We ran r2SCAN on r2SCAN+rVV10 geometries on the adsorbed product of the step AlMe2* → AlMe* + Me* (earlier: AlMe3 monomer dissociates at its bond to Me) on bare Cu(111) slab (coverage 1.14 per nm²) (remark: the product may have lower forms) and found that its adsorbate-modified work function is 4.02 eV.

We ran r2SCAN on r2SCAN+rVV10 geometries on reacted TiI4 (split into I2Ti (on Ni and Si), I (on Si) and I (on Ni)) on clean (010) face of orthorhombic NiSi (Pnma, shortest axis b) (coverage 0.89 per nm²) (remark: the thin slab distorts; the surface is metastable, as it has a lower form; other products may be lower) and found that its adsorbate-modified work function is 4.93 eV.

When reacted GaEt3 (split into C2H5Ga (on Pd) and 2 × C2H5 (on Pd)) on bare Pd(111) (coverage 0.95 per nm²) is calculated with r2SCAN on r2SCAN+rVV10 geometries (remark: other products may be lower), the adsorbate-modified work function is 4.25 eV.